First-principles data

Compound	System	Functional	Remark	Thermochemical threshold energy at 0 K [eV]
the gas-phase dissociative electron attachment e⁻ + BHFCl → BHF⁻ + Cl	-	PBE0-D3(BJ)//ωB97X-D3(BJ)	not checked against measurements	5.08
gas-phase dissociative ionization e⁻ + AlMe2(NSi2H6) → AlMe2⁺ + NSi2H6 + 2 e⁻	-	CCSD(T)//ωB97X-D3(BJ)	not checked against measurements	11.23
gas-phase dissociative ionization e⁻ + SiMe2(OMe)2 → SiMe(OMe)2 + CH3⁺ + 2 e⁻	-	PBE0-D3(BJ)//ωB97X-D3(BJ)	not checked against measurements	13.91
the gas-phase ion-pair formation e⁻ + SiH2ClI → SiH2I⁺ + Cl⁻ + e⁻	-	r2SCAN-D4//ωB97X-D3(BJ)	not checked against measurements	8.69
gas-phase dissociative ionization e⁻ + TiCp(NMe2) → Ti(NMe2) + Cp⁺ + 2 e⁻	-	r2SCAN-D4//ωB97X-D3(BJ)	not checked against measurements; a ground state's spin is unsure	12.39
appearance of H⁺ from gaseous GaH$_3$ under electron impact (co-products: GaH$_2$ + 2 e⁻)	-	PBE0-D3(BJ)//ωB97X-D3(BJ)	not checked against measurements	16.91
appearance of Cl⁺ from gaseous MoO$_2$ClBr under electron impact (co-products: MoO$_2$Br + 2 e⁻)	-	PBE0-D3(BJ)//ωB97X-D3(BJ)	not checked against measurements	17.19
gas-phase reaction e + (CF$_3$CO)$_2$O → CF$_3$C(O)OCO⁺ + CF$_3$ + 2e (dissociative ionization, cation as a weakly bound fragment complex)	parent molecule: trifluoroacetic anhydride	r2SCAN-D4//ωB97X-D3(BJ)	-	11.01